Computed values

According to hybrid DFT (HSE06), ZnIn3PTe4 (P1, triclinic) has a lowest q = 0 optical phonon frequency ν_opt (minus sign if imaginary) of 56.18 cm^-1.
At the DFT (r2SCAN) level, Ba2V3O9 (P21) (+0.75% uniaxial strain along [001]) shows a magnetic moment of 0.1 Bohr magnetons per atom.
According to HSE06+D3(BJ), InGaSe2I2 (Cm, monoclinic) (+0.75% (010) biaxial strain) has a calculated minimum direct band gap of 2.016 eV, a strain-induced change in total energy of 0.429 meV/atom and a mean in-plane stress σ∥ (positive = tensile) of 0.280 GPa.
At the DFT-PBEsol level, SrCa2As2 (P-3m1) shows a conduction-band effective mass of 0.66 m_e.